When a neutral Cu-on-Ir antisite in Ba2IrCu (R3m) (28-atom cell, from the pure elements) is calculated with HSE06 hybrid DFT (remark: doubtful: it includes the strain energy of another functional's geometry), the formation energy is 0.08 eV.
We ran r2SCAN meta-GGA on the neutral Te vacancy (V$_{Te}$) in La$_{2}$PTe (R$\bar{3}$m) (28-atom cell, chemical potentials of the pure elements) and found that its formation energy is 4.41 eV.
We ran GGA-PBEsol on a neutral Al vacancy (site 1 of 3) in MgY2Pd3Al4 (P-4m2) (30-atom cell, from the pure elements) and found that its formation energy is 1.89 eV.
We ran r2SCAN+SOC on the neutral Zn vacancy (V$_{Zn}$) (site 2 of 2) in TiRh$_{4}$Zn$_{2}$Ga (P4/mmm) (32-atom cell, chemical potentials of the pure elements) and found that its formation energy is 2.70 eV.